Calculated properties

Crystal; Case; Theory; Remark; Result
a-Al2O3 with a BiCd metal gate; -; r²SCAN; "a learned potential made the glass; this method failed a lab check: effective work function on HfO₂"; effective work function 4.090 eV
Si→Ga substitution at the TiSi(010)/Si(110) junction interface; areal density 1.59 × 10¹⁴ cm⁻²; r²SCAN; "the contact is strongly strained; an idealized interface; this method failed its lab check"; "total energy with the impurity replacing Si in the interior of Si minus that with it at the main interface site 1.21 eV; energy on the substitutional site in the fifth atomic layer of Si relative to the main interface site 1.09 eV; site energy when replacing a host atom in the third silicon atomic layer, with the main interface site taken as zero 0.86 eV; relative energy when substituting for Si in the first Si atomic layer (main interface site = 0) 0.00 eV; energy at the Si site in bulk TiSi relative to the main interface site 1.09 eV"